| Compound | System | Method | Remark | Result |
|---|---|---|---|---|
| pristine Cu(111) | reaction Ru(EtCp)(NC4H4) → C11H12NRu* + H* (by C-H scission; Ru(EtCp)(NC4H4) = (ethylcyclopentadienyl)(pyrrolyl)ruthenium) at a full inhibitor layer of butanethiol (bound by BuSH → C4H9S* + ½ H2; 6.1 per nm²), lateral cell area: 1.48 nm² | rev-vdW-DF2//r2SCAN+rVV10 | not checked against measurements; a surface atom is drawn up, over an unknown barrier; from a constrained structure, not a true saddle | transition-state energy (relative to the separated reactants) 4.35 eV; activation barrier (from the adsorbed state) 4.72 eV; shift of the transition-state energy by the inhibitor (inhibited less uninhibited surface, each at its best site) 3.83 eV |
| bare (100) face of TiN | reaction [C4H9S]* + AlH3(NMe3) → H* + [C4H9S]AlH2(NMe3) (AlH3(NMe3) = trihydrido(trimethylamine)aluminium) at a full inhibitor layer of butanethiol (bound by BuSH → C4H9S* + ½ H2; 5.6 per nm²), lateral cell area: 1.78 nm² | optB88-vdW//r2SCAN+rVV10 | not checked against measurements; a higher saddle may lie on the way; from a constrained structure, not a true saddle; the reference layer relaxed to a lower form; the top is only an upper limit; the top may be a constrained point on the way into the layer | transition-state energy (relative to the separated reactants) 1.69 eV |
| pristine Ru(0001) | reaction Cu(hfac)2 → C10HCuF12O4* + H* (by C-H scission; Cu(hfac)2 = bis(hexafluoroacetylacetonato)copper), lateral cell area: 1.57 nm² | rev-vdW-DF2//r2SCAN+rVV10 | r2SCAN+rVV10 missed its lab check on barriers | transition-state energy (relative to the separated reactants) -3.24 eV |
| OH-terminated amorphous Ta2O5 (4.7 OH nm⁻²) | reaction O-[C5H13O2Si]* + MoCl5 → O-MoCl4* + [C5H13O2Si]Cl at a full inhibitor layer of trimethoxy(propyl)silane (bound by Si(nPr)(OMe)3 + H* → SiC5H13O2* + CH4O; 1.6 per nm²), less one molecule per cell,, lateral cell area: 1.27 nm² | r2SCAN+rVV10 | not checked against measurements; a higher saddle may lie on the way; from a constrained structure, not a true saddle; one patch of a glass that a learned potential made; the slab has a lower form | transition-state energy (relative to the separated reactants) 1.52 eV; activation barrier (from the adsorbed state) 2.93 eV |
| O-precovered W(110) (θ = 0.5 ML, threefold hollows, 2×1 structure) | reaction [C2H6N]* + Ru(EtCp)2 → EtCp* + [C2H6N]Ru(EtCp) (Ru(EtCp)2 = bis(ethylcyclopentadienyl)ruthenium) at a full inhibitor layer of (dimethylamino)trimethylsilane (bound by SiMe3(NMe2) → SiC3H9* + C2H6N*; 1.2 per nm²), lateral cell area: 1.70 nm² | r2SCAN+rVV10 | not checked against measurements; an inhibitor lifts off the surface, over an unknown barrier; from a constrained structure, not a true saddle | transition-state energy (relative to the separated reactants) 2.94 eV; activation barrier (from the adsorbed state) 4.03 eV |
| amorphous SiO2 with 4.1 OH per nm² | reaction Ru(tmm)(CO)3 → Ru(tmm)(CO)2* + CO (Ru(tmm)(CO)3 = tricarbonyl(trimethylenemethane)ruthenium) at a full inhibitor layer of (dimethylamino)dimethyl(octyl)silane (bound by SiMe2(nOct)(NMe2) + H* → SiC10H23* + C2H7N; 2.8 per nm²), less one molecule per cell,, 1.45 nm² cell | HSE06-D3(BJ)//r2SCAN+rVV10 | not checked against measurements; an unconfirmed saddle; one patch of a glass that a learned potential made; the reference layer relaxed to a lower form; the slab has a lower form | transition-state energy (relative to the separated reactants) 1.26 eV; activation barrier (from the adsorbed state) 1.92 eV; shift of the transition-state energy by the inhibitor (inhibited less uninhibited surface, each at its best site) 0.31 eV |
| amorphous HfO2 with 6.7 OH per nm² | reaction O-H* + HfCl4 → O-HfCl3* + HCl at a full inhibitor layer of hexafluoroacetylacetone (enol) (bound by Hhfac + OH* → C5HO2F6* + H2O; 2.5 per nm²), less one molecule per cell,, 1.19 nm² cell | optB88-vdW//r2SCAN+rVV10 | not checked against measurements; one patch of a glass that a learned potential made; the reference layer relaxed to a lower form | transition-state energy (relative to the separated reactants) -0.86 eV; activation barrier (from the adsorbed state) 0.56 eV; shift of the transition-state energy by the inhibitor (inhibited less uninhibited surface, each at its best site) 0.63 eV; reaction energy (from the separated reactants to the adsorbed products) -1.08 eV; reaction energy (from the separated reactants to the separated products) -0.48 eV |
| Mo(110), with half a layer of O in threefold hollows (2×1) | reaction MoCl5 → MoCl4* + Cl* at a full inhibitor layer of butanethiol (bound by BuSH → C4H9S* + ½ H2; 5.0 per nm²), less one molecule per cell,, 1.82 nm² cell | optB88-vdW//r2SCAN+rVV10 | not checked against measurements; an unconfirmed saddle; the reference layer relaxed to a lower form | transition-state energy (relative to the separated reactants) -1.34 eV |
| Ru(0001) surface covered by disordered RuO2 with 3.8 OH/nm² (Ru native-oxide model) | reaction Hf(NEtMe)4 → C12H31HfN4* + H* (by C-H scission; Hf(NEtMe)4 = tetrakis(ethylmethylamido)hafnium), lateral cell area: 1.57 nm² | optB88-vdW//r2SCAN+rVV10 | r2SCAN+rVV10 missed its lab check on barriers; a structure isn't fully relaxed; its electronic state is in doubt; one patch of a glass that a learned potential made | transition-state energy (relative to the separated reactants) -2.41 eV |
| bare amorphous Al2O3 surface | reaction Ru(PhEt)(Et-chd) → Ru(PhEt)* + Et-chd (Ru(PhEt)(Et-chd) = (1-ethyl-1,4-cyclohexadiene)(ethylbenzene)ruthenium), lateral cell area: 1.11 nm² | HSE06-D3(BJ)//r2SCAN+rVV10 | r2SCAN+rVV10 missed its lab check on barriers; a higher saddle may lie on the way; a lower path may exist; crowded by its periodic images; one patch of a glass that a learned potential made; the saddle may be that of another motion | transition-state energy (relative to the separated reactants) -0.19 eV |
| pristine Rh(111) | reaction [C4H9S]* + MoCl5 → Cl* + [C4H9S]MoCl4 at a full inhibitor layer of butanethiol (bound by BuSH → C4H9S* + ½ H2; 7.0 per nm²), lateral cell area: 0.99 nm² | r2SCAN+rVV10 | not checked against measurements; a surface atom is drawn up, over an unknown barrier; an inhibitor lifts off the surface, over an unknown barrier; from a constrained structure, not a true saddle; r2SCAN+rVV10's magnetism here may be an artefact | transition-state energy (relative to the separated reactants) 2.83 eV |
| clean β-Mo2N-type tetragonal W2N(001) | reaction MoO2Cl2 → MoO2Cl* + Cl* at a full inhibitor layer of (dimethylamino)trimethylsilane (bound by SiMe3(NMe2) → SiC5H14N* + ½ H2; 2.0 per nm²), lateral cell area: 1.46 nm² | optB88-vdW//r2SCAN+rVV10 | not checked against measurements; from a constrained structure, not a true saddle; its electronic state is in doubt; the slab has a lower form | transition-state energy (relative to the separated reactants) -4.43 eV; activation barrier (from the adsorbed state) 1.05 eV; shift of the transition-state energy by the inhibitor (inhibited less uninhibited surface, each at its best site) 1.16 eV |
| amorphous Si3N4 with 4.3 NH2 and 4.3 NH per nm² | reaction N-H* + SiHCl3 → N-SiHCl2* + HCl, 1.16 nm² cell | ωB97M-V//r2SCAN+rVV10 with a CCSD(T) cluster correction | r2SCAN+rVV10 missed its lab check on barriers; a lower path may exist; an adduct forms first, over the path's highest saddle; its edge-sharing tetrahedra may be unusually reactive; one patch of a glass that a learned potential made; the slab has a lower form | transition-state energy (relative to the separated reactants, after an earlier step) -0.27 eV |